Compound	Symmetry	Theory	Result
La$_4$Ir$_2$Rh	C2/m, No. 12	DFT-PBEsol	lowest zone-center optical phonon frequency (negative if imaginary) 51.14 1/cm
Sc3SnO	Pm-3m	AM05	near-Fermi-level density of states (DOS, window half-width ≈ 0.4 eV) 0.970 states/eV per atom